Simulation summary

At the ωB97X-D3(BJ) level, the transition state for gas-phase oxidative addition of H2O to CuCl to give CuH(OH)Cl (triplet channel) shows a O-H distance (breaking bond) of 1.37 Å, a O-H Mayer bond order (breaking bond) of 0.32, a Cu-O distance (forming bond) of 1.92 Å, a Cu-O Mayer bond order (forming bond) of 0.61, a Cu-H distance (forming bond) of 1.77 Å and a Cu-H Mayer bond order (forming bond) of 0.59.

At the ωB97X-D3(BJ) level, the transition state of the gas-phase oxidative addition Ir(acac) + H2O → IrH(acac)(OH) (singlet path; acac: acetylacetonate) shows a O-H distance (breaking bond) of 1.35 Å, a O-H Mayer bond order (breaking bond) of 0.34, a Ir-O distance (forming bond) of 2.07 Å, a Ir-O Mayer bond order (forming bond) of 0.59, a Ir-H distance (forming bond) of 1.62 Å and a Ir-H Mayer bond order (forming bond) of 0.70.